elementary step *H2O2 → 2 *OH on Ir(111) in the presence of 2.9 preadsorbed CH2CHCH2 species per nm², periodic surface cell of 1.03 square nanometres / rev-vdW-DF2 (remark: this method missed its lab check on clean surfaces' barriers; it binds differently on the clean surface) / transition-state destabilisation relative to the clean surface, both energies referenced to the gas (positive = less stable): 0.05 eV
reaction ScCp2Cl* → ScCp2* + Cl* on Al/Sc-terminated Al3Sc(111) precovered with 10.3 Sc per nm², periodic surface cell of 2.03 square nanometres / rev-vdW-DF2 (remark: this method missed its lab check on clean surfaces' barriers; the program warned about an electronic state; it binds differently on the clean surface) / transition-state destabilisation relative to the clean surface, both energies referenced to the gas (positive = less stable): -2.01 eV